First-principles data

wurtz-kesterite Ag$_2$CdSnS$_4$ by r2SCAN+rVV10 → conduction-band effective mass at 4° from the a axis 0.14 m_0, electron effective mass m$_e$* along the b direction 0.15 m_0, m$_e$* at 4° from the ab-plane normal 0.16 m_0
Bi1 Ca2 In1 Sb1 (No. 11) by r2SCAN+rVV10 → unscreened Drude plasma energy 4.07 eV, minimum principal-axis bare plasma energy ħω_p,min 0.52 eV, lowest bulk plasmon energy 12.27 eV, total solar absorptance of an opaque surface 48 %, daylight transmittance of a 10 nm film 41 %, width of the hyperbolic frequency range 0.78 eV
elpasolite Cs$_2$KInF$_6$ (No. 225) by r2SCAN → zz component of the Cs electric-field-gradient tensor in its principal axis system 0.00 ×10²¹ V/m², zz component of the K electric-field-gradient tensor in its principal axis system 0.00 ×10²¹ V/m², zz component of the In electric-field-gradient tensor in its principal axis system 0.00 ×10²¹ V/m², zz component of the F electric-field-gradient tensor in its principal axis system 6.49 ×10²¹ V/m², asymmetry parameter η of the F EFG tensor 0.00
C$_{16}$H$_{20}$BrN (No. 4) by HSE06 → calculated min. direct gap 4.49 eV, calculated electronic band gap E$_g$ with SOC included 4.47 eV
Ir1 La3 Pt2 (No. 12) by r2SCAN → number of 5d electrons per platinum atom in filled states 8.9, occupied Pt 5d band centre relative to E$_F$ -3.61 eV
B6 Ba2 Mn1 O12 (No. 148) by r2SCAN+U → ab-plane hole mass 4.7 m_0, hole effective mass along the c axis 13 m_0
AgCoI4 (I-4) by r2SCAN+U+rVV10 → Ag local moment -0.07 Bohr magnetons, Co local moment 2.51 Bohr magnetons, I local moment -0.06 Bohr magnetons
Ni1 Pr3 (No. 62) by r2SCAN → total magnetization excluding 4f moments 0.20 μB per formula unit, magnetization excluding 4f moments 0.020 T, spin polarization P at E$_F$ (%, excl. 4f moments) 13
P4 Sc3 Y1 (No. 65) by r2SCAN → bulk modulus K 98 GPa
Eu1 Li1 P1 S4 (No. 142) by r2SCAN → bulk modulus K 29 GPa
(C4H8N10)Cl2·2H2O (P-1) by r2SCAN+rVV10 → shear modulus G 9.4 GPa, modulus of elasticity in tension 24.2 GPa, Poisson's ratio 0.29, crystal density 1.74 g/cm³, bulk modulus 17.5 GPa, universal elastic anisotropy index 9.1
Ba1 Ca4 Sr8 (No. 87) by r2SCAN (remark: metallic, and in good metals electrons carry most of the heat) → ratio of bulk modulus to shear modulus 1.98, compressional wave velocity 3.05 km s⁻¹, transverse acoustic velocity 1.67 km s⁻¹, v$_m$ 1.87 km s⁻¹, T$_{Debye}$ 148 K, κ$_{min}$ 0.25 W/(m·K)